Calculated properties

1. ZnNb (No. 123): optB88-vdW N(E) within ~0.2 eV of EF 0.507 states/eV per atom, mean carrier speed at the Fermi energy 5.729 10⁵ m/s, polarization-averaged intraband plasma energy 5.705 eV, free-carrier plasma energy in the ab plane 6.550 eV, unscreened plasma frequency along c 3.442 eV, ρ0λ averaged over transport directions 9.790 10⁻¹⁶ Ω m²
2. Ir₂CaSiGe (No. 107): LAK N(E) within ~0.2 eV of EF 0.250 states/eV per atom
3. SrRhZn (Imma): DFT-PBEsol N(E) within ~0.2 eV of EF 0.472 states/eV per atom, isotropic shear modulus μ (Hill approximation) 29.55 GPa, Young's modulus E in the Hill approximation 79.09 GPa, polarization-averaged intraband plasma energy 3.261 eV, ρ0λ averaged over transport directions 21.42 10⁻¹⁶ Ω m², isotropic Poisson ratio (VRH) 0.338
4. InIr₂Sc (No. 225), using the ScNi₂In cell parameters: TM N(E) within ~0.2 eV of EF 0.115 states/eV per atom
5. GaCu₃Zr₂ (No. 166): DFT-r2SCAN N(E) within ~0.2 eV of EF 0.628 states/eV per atom, spin polarisation near the Fermi level 7.19 %
6. Al₂In (No. 12): DFT-PBEsol N(E) within ~0.2 eV of EF 0.441 states/eV per atom, mean carrier speed at the Fermi energy 11.46 10⁵ m/s, isotropic shear modulus μ (Hill approximation) 11.42 GPa, Young's modulus E in the Hill approximation 32.20 GPa, isotropic Poisson ratio (VRH) 0.410, longitudinal wave speed cL in a polycrystal 3.939 km/s
7. ZnCuBa₂ (No. 160), P = 1.5 GPa: DFT-r2SCAN N(E) within ~0.2 eV of EF 0.863 states/eV per atom, mean carrier speed at the Fermi energy 3.824 10⁵ m/s
8. Hf4RhZn (P4/mmm), +3% biaxial strain in the (001) plane, other dimensions held: DFT-PBEsol N(E) within ~0.2 eV of EF 0.624 states/eV per atom, strain energy 31.01 meV/atom, ⟨σ∥⟩ (tension positive) 8.435 GPa